DFT results

Formula & Symmetry & Case & Method & Remark & Result \\
\hline
tetragonal InPS$_4$(100) with an orthorhombic FeB(001) overlayer & - & - & r²SCAN+rVV10 & - & d$_{min}$ (film–substrate) 2.19 Å; interface dipole Δ -0.97 eV \\
PtS2 & R-3m & As on S's site & DD-RSH-CAM & - & ε(0/-) − E$_v$ 0.75 eV; E$_c$ − ε(0/-) 1.39 eV \\
Al$_5$IrPtSr & Imm2, no. 44 & - & DFT-r2SCAN & - & principal component of the electric field gradient at the iridium site -4.58 ×10²¹ V/m²; EFG asymmetry (Ir) 0.54 \\
Rh3Se8 on BAs(110) & - & - & DFT-r2SCAN & - & specific interfacial energy 1.14 J/m2 \\
rhombohedral Ge$_4$As$_2$Te$_7$(0001) with a Heusler Co$_2$MnGe(111) overlayer & - & - & r²SCAN+rVV10 with HSE06 band edges & this method failed a lab check: a barrier's change between two metals on one substrate & Schottky barrier height for electrons -0.09 eV \\
Hf$_2$MnO$_9$Sr$_3$ & P$\bar{3}$m1, no. 164 & - & r²SCAN with spin–orbit coupling & - & orbital magnetic moment of manganese with spins along [−0.14 −0.29 1] -0.021 μ_B \\
c-BN(110) with a tetragonal NbAs(001) overlayer & - & - & r²SCAN+rVV10 & this method failed a lab check: work of separation & work of separation per unit area 0.99 J/m2 \\
Cr$_2$P$_2$Sr & I4/mmm, no. 139 & - & DFT-r2SCAN & - & antiferromagnetic transition temperature 833 K; T$_{MF}$ 1240 K; paramagnetic Curie–Weiss temperature 574 K; spin-wave velocity v$_{sw}$ (maximum) 39 km s⁻¹; min. magnon speed 30 km s⁻¹ \\
CoNiZr$_2$ & P2$_1$/m, no. 11 & - & DFT-r2SCAN & The state that began with all its spins parallel has lost its moments, and lies 6.1 meV per spin above this order in r2SCAN, which is far less than parallel spins do in the model. So its spins don't follow the model, and none of these values can be relied on & mean spins by Hirshfeld partitioning (Co) 0.84 μB \\
Mn$_2$O$_8$Ti$_3$ & C2/m, no. 12 & - & r²SCAN+U & - & one-dimensional rms displacement of Mn atoms at 0 K 0.045 Å; one-dimensional rms displacement of Ti atoms at 0 K 0.043 Å; one-dimensional rms displacement of O atoms at 0 K 0.055 Å \\
IrRh$_5$Zn$_6$ & Cmmm, no. 65 & 193Ir nuclear gamma resonance (NGR) spectrum & DFT-r2SCAN & - & quadrupolar splitting for Ir 0.14 mm/s \\
O$_4$Te$_3$Y$_4$ & Amm2, no. 38 & - & r²SCAN shifted to the HSE06 gap & - & direct-transition absorption coefficient α(589 nm) 41 per μm \\
Co$_4$Ni$_4$Rh & I4/mmm, no. 139 & - & r²SCAN with spin–orbit coupling & - & magnetic anisotropy energy density 0.048 MJ/m³; magneto-crystalline anisotropy energy E$_{MCA}$ 0.0038 meV per magnetic atom \\
IrO$_6$Sr$_3$Zn & C2/c, no. 15 & - & r²SCAN shifted to the HSE06 gap & - & index of refraction n for 589 nm light 1.38 \\
Al$_3$GaMn & Imma, no. 74 & - & r²SCAN with spin–orbit coupling & - & m$_{orb}$(Mn) for M ∥ b 0.021 μ_B; orbital moment of Mn for a-axis magnetisation 0.019 μ_B \\
CaS$_4$Y$_2$ & Pnma, no. 62 & - & r²SCAN with spin–orbit coupling & - & carrier concentration n = p in the undoped material at 900 K 5.1e+14 per cm³ \\
Lu$_2$O$_6$W & P2/c, no. 13 & interstitial Lu & r²SCAN with HSE06 band edges & - & E$_c$ − ε(3+/2+) 1.18 eV \\
Y2NiAu & P21/m & 197Au Mössbauer spectrum & DFT-r2SCAN & - & quadrupolar splitting for Au -2.25 mm/s; principal component of the electric field gradient at the gold site -19.9 ×10²¹ V/m²; EFG asymmetry (Au) 0.63 \\
RbZr2(PO4)3 & R-3c & at 300 K & DFT-r2SCAN & - & median MFP of heat-carrying phonons 2.7 nm; median relaxation time τ of the heat carriers 1.2 ps \\
FeH$_{10}$N$_4$O$_8$S$_2$ & P$\bar{1}$, no. 2 & - & r²SCAN+U+rVV10 & - & root-mean-square displacement of sulfur along the c axis at 298 K 0.098 Å \\
La6PdZn & I4/mmm & - & DFT-r2SCAN & - & EFG asymmetry (Zn) 0.00 \\
BiScTe3 & R3m & - & r²SCAN+rVV10 & - & one-dimensional rms displacement of Bi atoms at 298 K 0.115 Å; one-dimensional rms displacement of Sc atoms at 298 K 0.102 Å; one-dimensional rms displacement of Te atoms at 298 K 0.103 Å \\
Ba8NiAu2Zn & P2/m & - & DFT-r2SCAN & - & EFG asymmetry (Ni) 0.06; principal component of the electric field gradient at the gold site 2.16 ×10²¹ V/m²; EFG asymmetry (Au) 0.52 \\
Fe6Pd5Au & Immm & - & r²SCAN with spin–orbit coupling & - & magnetic anisotropy energy density 1.39 MJ/m³; magneto-crystalline anisotropy energy E$_{MCA}$ 0.24 meV per magnetic atom; anisotropy field 2.4 T; magnetic hardness parameter √(K/(μ₀M_s²)) 0.92; theoretical maximum energy product 415 kJ/m³ \\
CuNa$_2$P & Cmcm, no. 63 & - & HSE06 with spin–orbit coupling & - & 600 K conductivity-to-relaxation-time ratio (undoped) 1.3e-05 ×10¹⁸ per Ω m s; 900 K conductivity-to-relaxation-time ratio (undoped) 0.0019 ×10¹⁸ per Ω m s \\
Cr$_2$O$_7$Y$_2$ & C2/m, no. 12 & - & r²SCAN with spin–orbit coupling & - & magnetic anisotropy energy density 0.010 MJ/m³; magneto-crystalline anisotropy energy E$_{MCA}$ 0.0049 meV per magnetic atom \\
CuIrRhS$_4$ & Imma, no. 74 & - & DFT-r2SCAN & - & principal component of the electric field gradient at the iridium site -14.0 ×10²¹ V/m²; EFG asymmetry (Ir) 0.09; Ir quadrupolar coupling magnitude 275 MHz; highest Ir NQR frequency 138 MHz \\
AuMg$_4$Pt$_3$ & P4/mmm, no. 123 & 197Au nuclear gamma resonance (NGR) spectrum & DFT-r2SCAN & - & quadrupolar splitting for Au 1.06 mm/s; principal component of the electric field gradient at the gold site 9.97 ×10²¹ V/m²; EFG asymmetry (Au) 0.00 \\
Cs2AgHgBr5 & Cmc21 & - & r²SCAN+rVV10 & - & principal component of the electric field gradient at the mercury site -20.7 ×10²¹ V/m²; EFG asymmetry (Hg) 0.55; Hg quadrupolar coupling magnitude 193 MHz; highest Hg NQR frequency 101 MHz \\
Au$_2$BaS$_4$Si & I222, no. 23 & - & r²SCAN+rVV10 & - & Au quadrupolar coupling magnitude 586 MHz; highest Au NQR frequency 293 MHz; EFG asymmetry (Si) 0.75 \\
CuNi$_2$Pt & I4/mmm, no. 139 & - & DFT-r2SCAN & - & principal component of the electric field gradient at the platinum site 0.21 ×10²¹ V/m²; EFG asymmetry (Pt) 0.00 \\
AuS$_2$Sc$_6$Se$_3$ & C2/m, no. 12 & - & DFT-r2SCAN & - & principal component of the electric field gradient at the gold site 3.89 ×10²¹ V/m²; EFG asymmetry (Au) 0.45; Au quadrupolar coupling magnitude 51.4 MHz; highest Au NQR frequency 26.6 MHz \\